## graphitic C₃N₄ [P-6m2]
r²SCAN+rVV10 results
net spin moment: 0.00 μB per atom

## Na₂MnS₆ [R-3]
r2SCAN meta-GGA results
net spin moment: 0.00 μB per atom

## zavaritskite (BiOF) [P4/nmm]
r²SCAN+rVV10 results
net spin moment: 0.00 μB per atom

## V2O(PO4)2F2 [I4mm]
r²SCAN+U results
net spin moment: 0.00 μB per atom

## Ti₄Sb₂N [I4/mmm]
r2SCAN meta-GGA results
net spin moment: 0.00 μB per atom

## SrPdF₄ [P4₂/mmc]
r²SCAN+rVV10 results
net spin moment: 0.00 μB per atom

## KZn₂As₂ [P-3m1]
r2SCAN meta-GGA results
net spin moment: 0.00 μB per atom

## AlV(OH)₆ [P1]
DFT (PBEsol) results
remark: the magnetic order is undecided
net spin moment: 0.14 μB per atom

## CuFe(CO₃)₂ [R-3]
r2SCAN meta-GGA results
net spin moment: 0.50 μB per atom

## LuAlO₃ [P6₃/mmc]
r2SCAN meta-GGA results
net spin moment: 0.00 μB per atom

## Mo₃P [I-42m]
DFT (PBE) results
net spin moment: 0.00 μB per atom

## CsCuTe [Cmcm]
r2SCAN meta-GGA results
net spin moment: 0.00 μB per atom

## monoclinic Nd₂O₃
DFT (PBEsol) results
remark: 4f moments left out
net spin moment: 0.00 μB per atom

## Mg₂PtIn₂ [Pn-3m]
DFT (PBE) results
net spin moment: 0.00 μB per atom

## NaAlS₂ [P4₃2₁2]
r2SCAN meta-GGA results
net spin moment: 0.00 μB per atom

## NpPdAs [P6₃/mmc]
r2SCAN meta-GGA results
net spin moment: 1.34 μB per atom

## NaH₃F₄ [R-3]
r²SCAN+rVV10 results
net spin moment: 0.00 μB per atom

## NaCrVF6 [R3]
r2SCAN meta-GGA results
net spin moment: 0.00 μB per atom

## LaVO3 [Pnma]
DFT (PBE) results
net spin moment: 0.00 μB per atom

## RbZrAsS [R3m]
HSE06 hybrid DFT results
net spin moment: 0.00 μB per atom

## BiVO4 [P3221]
DFT (PBE) results
net spin moment: 0.00 μB per atom

## Ba5Ti3O11 [Imm2]
r2SCAN meta-GGA results
net spin moment: 0.00 μB per atom

## Ni9H [P-3m1]
r2SCAN meta-GGA results
remark: the magnetic order is undecided
net spin moment: 0.59 μB per atom

## Tl3BiO3 [P31m]
rev-vdW-DF2 results
net spin moment: 0.00 μB per atom